Calculated properties

Formula; Symmetry; Case; Functional; Remark; Result
Cr1 Sb2 Ti1; P3̄m1, #164; -; r2SCAN; doubtful; net magnetization 0.46 μB/atom
O4 Ti1 W1; Pmn2₁, #31; -; PBEsol; -; mean atomic volume 10.8 A^3/atom
KMnAs; P4/nmm; neutral As-on-Mn antisite, 24-atom cell; PBE; -; "electronic DOS in a window of about ±0.4 eV centered on the Fermi energy 0.234 states/eV per atom; electron spin polarization in an energy window around E_F -41.77 %; net spin magnetic moment per cell 4.035 μB; maximum local spin moment 3.885 μB"
Ge4Te3S; Pm-3m; -; RPBE; -; "modulus of rigidity (Hill average) 39.59 GPa; VRH-averaged elastic modulus E 92.64 GPa; Hill-averaged Poisson ratio 0.170; polycrystalline longitudinal sound velocity 4.223 km s⁻¹; transverse elastic wave velocity in the polycrystal 2.663 km s⁻¹; θ_D from the mean sound velocity 293.7 K"
Co1 Pd1 Si2 (001) surface; P2₁, #4; 9.2-Å-thick slab; PBEsol; -; E_surf 1.52 J/m2
Ag2 Si2 Sr1 (100) surface; I4/mmm, #139; 6.5-Å-thick slab; LDA; doubtful; electronic DOS in a window of about ±0.2 eV centered on the Fermi energy 0.371 states/eV per atom
Ge1 Si1 W1; Cm, #8; gallium dopant on a silicon site (Ga_Si) (next to 5 Ge and 5 W), on 1 of 12 sublattice sites; r2SCAN; -; "lattice parameter along the a axis 8.656 Å; b lattice parameter 3.267 Å; lattice parameter c 12.68 Å; average bond length at the dopant site (10 nearest neighbors) 2.692 Å; atomic volume change ΔΩ/Ω_0 0.446 %"
Ge1 Ni1 Pd1 Si1 (100) surface; Pmn2₁, #31; 3.5-Å-thick slab; PBE; -; work function 4.64 eV